| crystal | system | method | remark | result |
|---|---|---|---|---|
| SiH₃N(CH₃)₂* → SiH₂N(CH₃)₂* + H* on F-precovered, Si-terminated tetragonal WSi₂(112) (14.5 F/nm²) | 1.24 nm² cell | rev-vdW-DF2 | this method missed its lab check on clean surfaces' barriers; the surface itself rearranges; the layer rearranges into a higher form than its reference, and a lower one may exist; the layer has a lower arrangement that the search missed; may include a further rebuilding of the surface | activation barrier from the adsorbed reactant 1.00 eV |
| CHCHC(a) → CHC(a) + CH(a) at the Al-terminated Ni₂Al₃(101̄1) surface | - | r2SCAN+rVV10//rev-vdW-DF2 | the same calculation in rev-vdW-DF2 missed its lab check; a much lower path may exist | activation barrier from the adsorbed reactant 1.42 eV |
| splitting of Si₃H₈* into SiH₃SiH₂* and SiH₃* on the silicon-terminated (111) face of CoSi₂ already carrying 9.0 adsorbed chlorine atoms per square nanometer | 1.12 nm² cell | RPBE//rev-vdW-DF2 | the surface itself rearranges; may include a further rebuilding of the surface; only an estimate, as no saddle converged; the reactant is unbound in this method, so this means little; the top lies below the separated reactants or products | activation barrier from the adsorbed reactant 2.85 eV |
| surface reaction CH₃CHCH* → CH₃CCH* + H* over θ-CuAl₂(101) (Al/Cu termination) | - | RPBE//rev-vdW-DF2 | - | activation barrier from the adsorbed reactant 1.37 eV |
| reaction Ir(C2H4)2(acac)* → Ir(C2H4)(acac)* + C2H4* on Ir(111) precovered with 5.6 CO per nm² | 1.61 nm² cell, acac: acetylacetonate | optB88-vdW//rev-vdW-DF2 | the same calculation in rev-vdW-DF2 missed its lab check on clean surfaces' barriers | activation barrier from the adsorbed reactant 0.66 eV; energy of the transition state relative to the gas-phase reactant -1.03 eV |
| reaction SiH₃Cl* → SiH₃* + Cl* on Si-terminated PtSi(011) (axes b < a < c) precovered with 17.7 Pt per nm² | 1.58 nm² cell | rev-vdW-DF2 | this method missed its lab check on clean surfaces' barriers; an adsorbed state may be short-lived; it may split as it lands; the path may rise further; only an estimate, as no saddle converged; further bonds break past the saddle; the top lies below the separated reactants or products | activation barrier from the adsorbed reactant -0.04 eV |
| splitting of HCOOH* into HCO* and OH* on the (211) face of rhodium with preadsorbed chlorine at 5.6 × 10¹⁴ cm⁻² | 1.07 nm² cell | optB88-vdW//rev-vdW-DF2 | the same calculation in rev-vdW-DF2 missed its lab check on clean surfaces' barriers; the barrier may be too high, as the path starts above the reactants' lowest state; the layer rearranges into a higher form than its reference, and a lower one may exist | activation barrier from the adsorbed reactant 1.05 eV; reverse activation barrier from the separately adsorbed products 0.72 eV; energy of the transition state relative to the gas-phase reactant 0.39 eV; energy of the transition state less that on the clean surface, both relative to the gas 0.79 eV |
| surface reaction CH₃C_ads → CH₃_ads + C_ads at the Al/Ru-terminated (110) surface of RuAl | - | optB88-vdW//rev-vdW-DF2 | the same calculation in rev-vdW-DF2 missed its lab check | activation barrier from the adsorbed reactant 1.67 eV |
| Mo(N(CH₃)₂)4* → Mo(CH₃NCH₂)(N(CH₃)₂)3* + H* on O-precovered Mo(321) (10.8 O/nm²) | 1.67 nm² cell | rev-vdW-DF2 | this method missed its lab check on clean surfaces' barriers; the layer rearranges into a higher form than its reference, and a lower one may exist | activation barrier from the adsorbed reactant 0.50 eV; energy of the transition state relative to the gas-phase reactant -2.73 eV; energy of the transition state less that on the clean surface, both relative to the gas 1.10 eV |
| decomposition of adsorbed Ru(acac)3 to adsorbed Ru(acac)2 and adsorbed acetylacetonate on the ruthenium (0001) surface precovered with 5.0 oxygen atoms per square nanometer | 1.59 nm² cell, acac: acetylacetonate | optB88-vdW//rev-vdW-DF2 | the same calculation in rev-vdW-DF2 missed its lab check on clean surfaces' barriers; the barrier may be far too high, as the path may not begin at the reactant's lowest pose; DFT didn't follow the whole path | activation barrier from the adsorbed reactant 0.97 eV |
| reaction Al(N(CH3)2)* → Al* + N(CH3)2* on Al/Rh-terminated RhAl(110) precovered with 4.0 Cl per nm² | 1.01 nm² cell | RPBE//rev-vdW-DF2 | the barrier may be too high, as the path starts above the reactants' lowest state; the layer rearranges into a higher form than its reference, and a lower one may exist | activation barrier from the adsorbed reactant 2.17 eV; energy of the transition state less that on the clean surface, both relative to the gas 0.56 eV |
| the reaction SiH3N(CH3)2* → SiH2N(CH3)2* + H* on Ni-terminated δ-Ni2Si(100) (axes b < a < c) precovered with 5.7 Cl per nm² | 1.05 nm² cell | optB88-vdW//rev-vdW-DF2 | the same calculation in rev-vdW-DF2 missed its lab check on clean surfaces' barriers; the layer rearranges into a higher form than its reference, and a lower one may exist; it may split as it lands | activation barrier from the adsorbed reactant 0.00 eV |
| splitting of Si₃H₈* into SiH₃SiH₂* and SiH₃* on the silicon-terminated (101̄2) face of NbSi₂ already carrying 9.1 adsorbed chlorine atoms per square nanometer | 1.53 nm² cell | r2SCAN+rVV10//rev-vdW-DF2 | the same calculation in rev-vdW-DF2 missed its lab check on clean surfaces' barriers; the surface itself rearranges; an adsorbed state may be short-lived; it may split as it lands; the layer has a lower arrangement that the search missed; the layer rearranges into a higher form than its reference, and a lower one may exist; the search may have missed a lower arrangement of the layer; may include a further rebuilding of the surface; getting through the layer probably has a higher barrier; only an estimate, as no saddle converged | activation barrier from the adsorbed reactant 1.70 eV |
| reaction Si₃H₈* → SiH₃SiHSiH₃* + H* on Si-terminated MnP-type RhSi(011) (axes b < a < c) precovered with 12.6 Si per nm² | 1.58 nm² cell | rev-vdW-DF2 | this method missed its lab check on clean surfaces' barriers; the search may have missed a lower arrangement of the layer | activation barrier from the adsorbed reactant 0.24 eV; reverse activation barrier from the separately adsorbed products 1.06 eV; energy of the transition state relative to the gas-phase reactant -0.35 eV |
| the reaction Hf(cyclo[CCHCHCHCH])CpCl* → Hf(cyclo[CCHCHCHCH])(Cp)* + Cl* on Hf/N-terminated HfN(100) | - | r2SCAN+rVV10//rev-vdW-DF2 | the same calculation in rev-vdW-DF2 missed its lab check | activation barrier from the adsorbed reactant 0.95 eV |
| CH₃CHCH₂* → CH₃CCH₂* + H* on η2-CuAl(001) (Al/Cu-terminated, axis convention b < c < a) | - | rev-vdW-DF2 | this method missed its lab check | activation barrier from the adsorbed reactant 1.22 eV; energy of the transition state relative to the gas-phase reactant -0.05 eV |